Simulation summary

| compound | space group | system | theory | remark | result |
|---|---|---|---|---|---|
| Ge3N8Si2Sn | #6 | - | GGA-PBEsol | - | ΔH_mix relative to Sn3Ge3N8 (P-6) and Si3Ge3N8 (P-6) 56.53 meV per atom |
| Rb2S3 | Cmc21 | (100) surface, 11.0 Å film | HSE06@PBE | - | calculated bandgap 2.49 eV |
| AlCV2 MAX phase | - | substitutional Zn impurity at the Al site (Zn(Al)), on 1 of 8 sublattice sites | SevenNet-l3i5 (machine-learned potential) | - | substitutional energy 0.20 eV |
| ordered AlP0.5As0.5 | #160 | neutral Al vacancy (VAl) (next to 3 As and 1 P), supercell of 52 atoms | GGA-PBEsol | doubtful | net μ_spin per cell 1.032 μB |